DFT results

[LAK] Ga2 Li1 Pt1 in Fm3̄m (remark: not checked against measurements): ballistic conductance per unit area across the (001) plane = 0.734 ×10¹⁵ S/m², ballistic conductance per unit area across the (110) plane = 0.718 ×10¹⁵ S/m², ballistic conductance per unit area across the (111) plane = 0.754 ×10¹⁵ S/m², orientation-averaged ballistic conductance per unit area = 0.735 ×10¹⁵ S/m²
[HSE06] Na1 O4 Pt3 in Pm3̄n, at the r2SCAN equilibrium geometry: ballistic conductance per unit area across the (001) plane = 0.242 ×10¹⁵ S/m², ballistic conductance per unit area across the (110) plane = 0.317 ×10¹⁵ S/m², ballistic conductance per unit area across the (111) plane = 0.370 ×10¹⁵ S/m²
[r²SCAN + spin-orbit coupling] Lu6 Mo1 Sb2 in P6̄2m, at the r2SCAN equilibrium geometry (remark: without dispersion, so weakly bound layers or chains may lie too far apart): ballistic conductance per unit area across the (0001) plane = 0.0516 ×10¹⁵ S/m², ballistic conductance per unit area across the (101̄0) plane = 0.0824 ×10¹⁵ S/m², ballistic conductance per unit area across the (112̄0) plane = 0.0838 ×10¹⁵ S/m², ballistic conductance per unit area across the (101̄1) plane = 0.0613 ×10¹⁵ S/m²
[LAK] MAX-phase Zr₂InN, at the r2SCAN equilibrium geometry: ballistic conductance per unit area across the (0001) plane = 0.411 ×10¹⁵ S/m², ballistic conductance per unit area across the (101̄0) plane = 0.411 ×10¹⁵ S/m², ballistic conductance per unit area across the (112̄0) plane = 0.407 ×10¹⁵ S/m², ballistic conductance per unit area across the (101̄1) plane = 0.421 ×10¹⁵ S/m²
[PBEsol] Ga3 Pd1 Sr1 in Cmcm, at the r2SCAN equilibrium geometry, lattice constants ordered c < a < b: ballistic conductance per unit area across the (111) plane = 0.386 ×10¹⁵ S/m²
[LAK] La2 Li2 Si3 in Cmcm, crystal structure from r2SCAN, cell edges a, c, b in order of increasing length: ballistic conductance per unit area across the (001) plane = 0.102 ×10¹⁵ S/m², ballistic conductance per unit area across the (100) plane = 0.0957 ×10¹⁵ S/m², ballistic conductance per unit area across the (010) plane = 0.0539 ×10¹⁵ S/m², ballistic conductance per unit area across the (110) plane = 0.0949 ×10¹⁵ S/m², ballistic conductance per unit area across the (101) plane = 0.0981 ×10¹⁵ S/m², ballistic conductance per unit area across the (011) plane = 0.0981 ×10¹⁵ S/m²
[PBEsol] Na2Au in I4/mcm, r2SCAN structure: ballistic conductance per unit area across the (001) plane = 0.672 ×10¹⁵ S/m², ballistic conductance per unit area across the (100) plane = 0.365 ×10¹⁵ S/m², ballistic conductance per unit area across the (110) plane = 0.322 ×10¹⁵ S/m², ballistic conductance per unit area across the (101) plane = 0.585 ×10¹⁵ S/m², ballistic conductance per unit area across the (111) plane = 0.540 ×10¹⁵ S/m²
[r2SCAN] Ag1 Li2 Pb1 in F4̄3m, at the r2SCAN equilibrium geometry: ballistic conductance per unit area across the (001) plane = 0.584 ×10¹⁵ S/m², ballistic conductance per unit area across the (110) plane = 0.578 ×10¹⁵ S/m², ballistic conductance per unit area across the (111) plane = 0.586 ×10¹⁵ S/m²
[LAK] CsCl-type RhAl (remark: not checked against measurements): ballistic conductance per unit area across the (001) plane = 0.453 ×10¹⁵ S/m², ballistic conductance per unit area across the (110) plane = 0.399 ×10¹⁵ S/m², ballistic conductance per unit area across the (111) plane = 0.405 ×10¹⁵ S/m², orientation-averaged ballistic conductance per unit area = 0.418 ×10¹⁵ S/m²
[r2SCAN] La2 Sn1 Zn5 in Cmcm, crystal structure from r2SCAN, cell edges a, c, b in order of increasing length: ballistic conductance per unit area across the (111) plane = 0.334 ×10¹⁵ S/m²
[r²SCAN + spin-orbit coupling] Al3 La1 Pd2 in P6/mmm, at the r2SCAN equilibrium geometry: ballistic conductance per unit area across the (0001) plane = 0.457 ×10¹⁵ S/m², ballistic conductance per unit area across the (101̄0) plane = 0.641 ×10¹⁵ S/m², ballistic conductance per unit area across the (112̄0) plane = 0.655 ×10¹⁵ S/m², ballistic conductance per unit area across the (101̄1) plane = 0.614 ×10¹⁵ S/m²
[HSE06] Lu2 Ni1 Sn6 in Cmmm, crystal structure from r2SCAN, cell edges a, c, b in order of increasing length: ballistic conductance per unit area across the (001) plane = 0.436 ×10¹⁵ S/m², ballistic conductance per unit area across the (100) plane = 0.506 ×10¹⁵ S/m², ballistic conductance per unit area across the (010) plane = 0.236 ×10¹⁵ S/m², ballistic conductance per unit area across the (110) plane = 0.500 ×10¹⁵ S/m², ballistic conductance per unit area across the (101) plane = 0.454 ×10¹⁵ S/m², ballistic conductance per unit area across the (011) plane = 0.432 ×10¹⁵ S/m²
[r2SCAN] L12 ScPd3 in Pm-3m (remark: not checked against measurements): ballistic conductance per unit area across the (001) plane = 0.581 ×10¹⁵ S/m², ballistic conductance per unit area across the (110) plane = 0.629 ×10¹⁵ S/m², ballistic conductance per unit area across the (111) plane = 0.660 ×10¹⁵ S/m², orientation-averaged ballistic conductance per unit area = 0.628 ×10¹⁵ S/m²
[LAK] La1 Li2 O7 Ta2 in I4/mmm, at the r2SCAN equilibrium geometry: ballistic conductance per unit area across the (001) plane = 0.00941 ×10¹⁵ S/m², ballistic conductance per unit area across the (100) plane = 0.235 ×10¹⁵ S/m², ballistic conductance per unit area across the (110) plane = 0.247 ×10¹⁵ S/m², ballistic conductance per unit area across the (101) plane = 0.230 ×10¹⁵ S/m², ballistic conductance per unit area across the (111) plane = 0.244 ×10¹⁵ S/m²
[r2SCAN] In4 La1 Ni1 in Cmcm, crystal structure from r2SCAN, cell edges a, c, b in order of increasing length: ballistic conductance per unit area across the (111) plane = 0.424 ×10¹⁵ S/m²
[LAK] SrGa2H2 in P-3m1, r2SCAN structure (remark: its Fermi surface is small, so slight doping could change this greatly): ballistic conductance per unit area across the (0001) plane = 0.0334 ×10¹⁵ S/m², ballistic conductance per unit area across the (101̄0) plane = 0.0397 ×10¹⁵ S/m², ballistic conductance per unit area across the (112̄0) plane = 0.0395 ×10¹⁵ S/m², ballistic conductance per unit area across the (101̄1) plane = 0.0374 ×10¹⁵ S/m²
[r²SCAN + spin-orbit coupling] La1 Te3 in Cmcm, crystal structure from r2SCAN, cell edges a, c, b in order of increasing length (remark: without dispersion, so weakly bound layers or chains may lie too far apart): ballistic conductance per unit area across the (001) plane = 0.456 ×10¹⁵ S/m², ballistic conductance per unit area across the (100) plane = 0.456 ×10¹⁵ S/m², ballistic conductance per unit area across the (010) plane = 0.0134 ×10¹⁵ S/m², ballistic conductance per unit area across the (110) plane = 0.450 ×10¹⁵ S/m², ballistic conductance per unit area across the (101) plane = 0.379 ×10¹⁵ S/m², ballistic conductance per unit area across the (011) plane = 0.450 ×10¹⁵ S/m²
[r²SCAN + spin-orbit coupling] Au1 Lu2 in Pnma, DFT-r2SCAN optimised structure, b0 < a0 < c0: ballistic conductance per unit area across the (111) plane = 0.196 ×10¹⁵ S/m²
[LAK] Al5 W1 in P6₃22 (remark: not checked against measurements): ballistic conductance per unit area across the (0001) plane = 0.284 ×10¹⁵ S/m², ballistic conductance per unit area across the (101̄0) plane = 0.324 ×10¹⁵ S/m², ballistic conductance per unit area across the (112̄0) plane = 0.331 ×10¹⁵ S/m², ballistic conductance per unit area across the (101̄1) plane = 0.311 ×10¹⁵ S/m², orientation-averaged ballistic conductance per unit area = 0.310 ×10¹⁵ S/m²
[LAK] Hf2 Zn1 in I4/mmm, at the r2SCAN equilibrium geometry: ballistic conductance per unit area across the (001) plane = 0.373 ×10¹⁵ S/m², ballistic conductance per unit area across the (100) plane = 0.637 ×10¹⁵ S/m², ballistic conductance per unit area across the (110) plane = 0.645 ×10¹⁵ S/m², ballistic conductance per unit area across the (101) plane = 0.625 ×10¹⁵ S/m², ballistic conductance per unit area across the (111) plane = 0.640 ×10¹⁵ S/m²
[r2SCAN] orthorhombic ScRuSi (remark: not checked against measurements): ballistic conductance per unit area across the (001) plane = 0.545 ×10¹⁵ S/m², ballistic conductance per unit area across the (100) plane = 0.389 ×10¹⁵ S/m², ballistic conductance per unit area across the (010) plane = 0.669 ×10¹⁵ S/m², ballistic conductance per unit area across the (110) plane = 0.602 ×10¹⁵ S/m², ballistic conductance per unit area across the (101) plane = 0.484 ×10¹⁵ S/m², ballistic conductance per unit area across the (011) plane = 0.658 ×10¹⁵ S/m²
[HSE06] La3Pd4Zn4 in Immm, r2SCAN structure, axes a < b < c: ballistic conductance per unit area across the (111) plane = 0.476 ×10¹⁵ S/m²
[PBEsol] Co1 Si2 Y1 in Cmcm, at the r2SCAN equilibrium geometry, lattice constants ordered c < a < b: ballistic conductance per unit area across the (111) plane = 0.696 ×10¹⁵ S/m²
[LAK] bcc W (remark: not checked against measurements): ballistic conductance per unit area across the (001) plane = 0.781 ×10¹⁵ S/m², ballistic conductance per unit area across the (110) plane = 0.698 ×10¹⁵ S/m², ballistic conductance per unit area across the (111) plane = 0.736 ×10¹⁵ S/m², orientation-averaged ballistic conductance per unit area = 0.738 ×10¹⁵ S/m²